DFT results

Q: What does r2SCAN+rVV10 with HSE06 band edges give for cubic VH2 (110)/cubic Y3Al5O12 (110) (remark: this method failed a lab check: a barrier's change between two metals on one substrate)?
A: The electron barrier is 1.82 eV and the hole barrier is 4.43 eV.

Q: What does r2SCAN with hybrid band edges give for the interface between a-Hf0.8Ti0.2O1.22N0.52 and 4H-SiC (remark: a learned potential made the glass; this method failed a lab check: barrier for electrons)?
A: The electron barrier is -0.13 eV.

Q: What does r2SCAN with HSE06 band edges give for ScAl3 in contact with 6H-SiC (000-1) (remark: this method failed its lab check)?
A: The electron barrier is 0.93 eV and the hole barrier is 1.98 eV.

Task: estimate the r2SCAN+rVV10 with HSE06 band edges result for the Si3N4 (10−10) (β-silicon nitride type)/Zn (0001) interface.
Answer: electron barrier 3.85 eV

Task: estimate the r2SCAN with HSE06 band edges result for Nb2Se in contact with AlSb (001) (remark: this method failed its lab check).
Answer: electron barrier 0.95 eV and hole barrier 0.62 eV

Task: estimate the r2SCAN with HSE06 band edges result for AuSb2 on AlGaSb2(001) (remark: this method failed its lab check).
Answer: electron barrier 0.54 eV and hole barrier 0.31 eV

Q: What does r2SCAN with HSE06 band edges give for Y5Ge3 in contact with α-Ga2O3 (0001) (remark: this method failed its lab check)?
A: The electron barrier is 0.05 eV and the hole barrier is 4.58 eV.

Task: estimate the r2SCAN with HSE06 band edges result for Zr2Si in contact with 6H-SiC (0001) (remark: this method failed its lab check).
Answer: electron barrier 1.23 eV and hole barrier 1.68 eV